DFT results

| crystal | case | theory | remark | activation barrier from the separately adsorbed reactants [eV] |
|---|---|---|---|---|
| reaction Ru(dmpd)2* + O* → Ru(CH3C(CH2)CHC(CH2)CH2)(dmpd)* + OH* on Ru(10-15) | dmpd: 2,4-dimethylpentadienyl | rev-vdW-DF2 | this method missed its lab check; a much lower path may exist | 2.16 |
| elementary step SiCl(ads) + H(ads) → HCl(ads) + Si(ads) on Mo(321) | - | optB88-vdW//rev-vdW-DF2 | the same calculation in rev-vdW-DF2 missed its lab check; the barrier may be far too high, as the path may not begin at the reactant's lowest pose; probably too high; only an estimate, as no saddle converged | 1.66 |